(1 0 0) In2AlP3 surface (space group No. 119), 6.1 Å film; DFT (LDA) (remark: doubtful: it includes the strain energy of another functional's geometry); surface energy: 0.9 J/m²
(1 0 0) ordered PtGe0.5Si0.5 surface (space group No. 51), 7.4 Å film; vdW-DF (remark: doubtful: it includes the strain energy of another functional's geometry); surface energy: 0.5 J/m²
(1 1 0) ordered Zr0.5Ti0.5O2 surface (space group No. 26), 10.7 Å film; rigid-ion Morse (force field); surface energy: 0.8 J/m²
(1 1 0) fluorite-type LuH2 surface, 8.8 Å film; DFT-r2SCAN (remark: doubtful: it includes the strain energy of another functional's geometry); surface energy: 1.4 J/m²
orthorhombic tridymite (SiO2) (space group C2221), (110) surface, 13.2 Å film; DFT-PBE; surface energy: 1.7 J/m² [expt.: SiO2 (amorphous, fused silica): mean surface energy 0.3 J/m² (approximate, solid-vapour)]
(1 1 0) B2 CoGa surface (space group No. 221), 6.1 Å film; DFT-PBE; surface energy: 1.5 J/m²
(11-20) CrNbC2 surface (space group No. 187), 4.4 Å film; DFT-r2SCAN (remark: doubtful); surface energy: 2.9 J/m²
(11-20) HfMoN2 surface (space group No. 187), 4.4 Å film; DFT-PBEsol; surface energy: 2.6 J/m²
(11-20) GeSi3C3Sn surface (space group No. 160), 8.4 Å film; DFT-PBEsol; surface energy: 1.1 J/m²
(1 0 0) marcasite-type CuSe2 surface, 12.4 Å film; PET-OMat-S (machine-learned potential); surface energy: 0.4 J/m²
(11-20) Ni2Ge surface (space group No. 194), 6.0 Å film; MACE-MPA-0 (machine-learned potential); surface energy: 1.4 J/m²
CdHgSe2 (space group P3m1), (11-20) surface, 6.6 Å film; PBE+D3(BJ) (remark: doubtful: it includes the strain energy of another functional's geometry); surface energy: 0.4 J/m²
(0 1 0) ZrGa2-type TiAl2 surface, 18.1 Å film; DFT-PBEsol; surface energy: 1.7 J/m²
(0 0 1) LiF surface (space group No. 225), 10.0 Å film; PBE+D3(BJ) (remark: doubtful: it includes the strain energy of another functional's geometry); surface energy: 0.6 J/m² [expt.: LiF (Fm-3m): surface energy 0.34 J/m² (experimental)]
(11-20) CdSnTe3 surface (space group No. 160), 8.8 Å film; DFT-PBE; surface energy: 0.0 J/m²
PdTe2 (space group Pa-3), (111) surface, 11.4 Å film; PET-OMAD-S (machine-learned potential); surface energy: 0.6 J/m²
(1 0 0) ordered Ga0.2Al0.8P surface (space group No. 82), 4.3 Å film; DFT-PBEsol; surface energy: 1.2 J/m²
(11-20) TaCu surface (space group No. 166), 5.6 Å film; WC (remark: doubtful: it includes the strain energy of another functional's geometry); surface energy: 2.3 J/m²
(11-20) HgSbTe2 surface (space group No. 187), 7.7 Å film; DFT (LDA) (remark: doubtful); surface energy: 0.2 J/m²
(1 1 0) IrNiSi2 surface (space group No. 25), 8.9 Å film; SevenNet-0 (machine-learned potential); surface energy: 0.8 J/m²
(1 0 0) ZrCuSiAs surface (space group No. 129), 3.6 Å film; PET-MAD-S 1.6 (machine-learned potential); surface energy: 1.4 J/m²
ScInO3 (space group R3c), (11-20) surface, 10.8 Å film; vdW-DF (remark: doubtful: it includes the strain energy of another functional's geometry); surface energy: 1.4 J/m²
(1 0 0) NaBiS2 surface (space group No. 43), 9.9 Å film; DFT-r2SCAN (remark: doubtful: it includes the strain energy of another functional's geometry); surface energy: 0.6 J/m²
(1 1 0) W2Cr5 surface (space group No. 12), 12.0 Å film; DFT-PBE (remark: doubtful: it includes the strain energy of another functional's geometry); surface energy: 3.4 J/m²